1. ScZr5N6 in C2/m: GAM density of states within about 0.4 eV of the Fermi level 0.324 states/eV per atom
2. ZrTi2WC4 in C2/m: HSE06 volume 10.7 Å³/atom
3. GaAlNP in Pmc21, C substituting for N, 1 in 8: PBEsol substitution energy 2.62 eV
4. Rb₂NiSb₂ (100) in No. 63, thickness t = 14.7 Å: r2SCAN mean distance to the nearest neighbour 2.905 Å, distance between the film's outermost nuclei 13.61 Å, shortest distance between two atoms 2.521 Å
5. MgYIr₄ in No. 216, neutral Ir-on-Mg antisite defect, vs. pure elements, 24 atoms/cell: SevenNet-0 (machine-learned potential) defect formation energy 2.12 eV
6. Cu₂HfSe₃ in No. 11, neutral Cu-on-Hf antisite defect, supercell of 24 atoms: r²SCAN+D3(BJ) mean outward shift of the defect site's first shell of neighbours 0.006 Å, largest shift of a host atom 0.207 Å
7. VWRu, slab cut parallel to the (100) plane, thickness ~8 Å, Os replacing the outermost Ru atoms: PBEsol work function 4.16 eV
8. K₃ReH₆ in No. 225: LAK theoretical gap between filled and empty levels 0.000 eV
9. RhNi₄ (110) in No. 87, thickness t = 11.9 Å: PBEsol net moment 0.69 μB/atom
10. Cu₂HgSiS₂Se₂ in No. 1: r2SCAN lattice constant a 5.609 Å, lattice constant b 5.618 Å, lattice constant c 6.575 Å, density 5.764 g/cm³, mean distance to the nearest neighbour 2.278 Å, mean distance from Si to its 4 nearest neighbours 2.225 Å
11. diindium pentatelluride in No. 12, 2D sheet, 3 layers thick: HISS ionization energy 5.47 eV
12. Ru₃PtAl₄ in No. 166, neutral Al-on-Ru antisite defect (14-fold site), vs. pure elements, 32 atoms/cell: optB88-vdW (remark: doubtful: it includes the strain energy of another functional's geometry) defect formation energy 0.91 eV
13. CaZrGe₂O₇ in No. 5: WC (remark: doubtful: it includes the strain energy of another functional's geometry) energy of formation -2.51 eV/atom
14. roquesite (copper indium sulfide), W on the In site, 1 of 10 replaced: r²SCAN+rVV10 theoretical widest gap near the Fermi level 0.309 eV, theoretical gap between filled and empty levels 0.000 eV; vs expt.: undoped CuInS2 (chalcopyrite, I-42d): band gap = 1.53 eV (300 K)
15. Fe4Pt3Ni5 in Amm2, neutral Pt vacancy (next to 6 Fe and 6 Ni), 24-atom cell: r2SCAN density of states within about 0.4 eV of the Fermi level 0.772 states/eV per atom, spin polarisation near the Fermi level -61.36 %, net spin moment of the cell 34.96 μB, largest spin moment on one atom 3.296 μB
16. K2ScTlI6 in R3, Br substituting for I (site 2 of 2), 1 in 24: HSE06 lattice constant a 8.526 Å, lattice constant c 21.82 Å, mean distance from the doped site to its nearest neighbour 2.647 Å, change in volume per atom -0.723 %